We ran DFT-r2SCAN on the (112) surface of Ba8Sr8ZrTi15O48 [I4mm] and found that its surface energy per unit area is 1.4 J m⁻². When the cubic Cu6CdO8(331) surface [Fm-3m, cubic] is calculated with DFT-r2SCAN, the surface energy per unit area is 0.8 J m⁻². We ran DFT-r2SCAN on the orthorhombic Y2Pd4Zn3(111) surface [Cmce, orthorhombic] and found that its surface energy per unit area is 1.4 J m⁻². When the monoclinic Na4CoO3(11-1) surface [Cc, monoclinic] is calculated with r2SCAN+rVV10 (remark: may be polar), the surface energy per unit area is 0.7 J m⁻². When the monoclinic Ga7SbSe20(010) surface [Cm, monoclinic] is calculated with r2SCAN+rVV10 (remark: perhaps lowered by a distortion), the surface energy per unit area is 0.3 J m⁻². We ran DFT-r2SCAN on the L12 TaIr3(221) surface and found that its surface energy per unit area is 3.2 J m⁻². When the perovskite Ti3AlC(100) surface is calculated with r2SCAN+rVV10, the surface energy per unit area is 2.3 J m⁻². When the (131) surface of NdNiGe2 [Cmcm] (no spin) is calculated with DFT-r2SCAN, the surface energy per unit area is 1.1 J m⁻². We ran r2SCAN+rVV10 on the lanthanum hafnium oxide pyrochlore(111) surface (remark: may be polar) and found that its surface energy per unit area is 1.8 J m⁻². We ran DFT-r2SCAN on the hexagonal zirconium monophosphide(10-12) surface and found that its surface energy per unit area is 1.7 J m⁻². We ran DFT-r2SCAN on the palmierite-type lead(II) orthovanadate(01-12) surface (remark: perhaps lowered by a distortion) and found that its surface energy per unit area is 0.3 J m⁻². We ran DFT-r2SCAN on the rhombohedral TiSn15S32(11-20) surface [R-3m, rhombohedral] and found that its surface energy per unit area is 0.4 J m⁻².